CaLa$_2$RuO$_6$ (space group P2$_1$/c) was studied in DFT-r2SCAN, where its other spins edge below the valence band top equals 0.60 eV and its other spins edge above the conduction band bottom equals 1.72 eV.
Within r2SCAN+U+rVV10, RbSrVBr6 (space group P-31c) is found to have an other spins edge below the valence band top of 0.43 eV and an other spins edge above the conduction band bottom of 1.26 eV.
Within r2SCAN+U, Na$_6$Mn$_2$V$_4$O$_{15}$ (space group P2/c) is found to have an other spins edge below the valence band top of 1.52 eV and an other spins edge above the conduction band bottom of 0.07 eV.
MgMn$_5$FeO$_{12}$ (space group P1) was studied in r2SCAN+U+rVV10, where its other spins edge below the valence band top equals 0.92 eV and its other spins edge above the conduction band bottom equals 0.98 eV.